First-principles data

## Mg4Se3S (P63mc)
r2SCAN results
density: 3.012 g/cm³
mean distance to the nearest neighbour: 2.497 Å
lattice constant a: 8.334 Å
lattice constant c: 6.713 Å
mean distance from Se to its 4 nearest neighbours: 2.567 Å
mean distance from S to its 4 nearest neighbours: 2.462 Å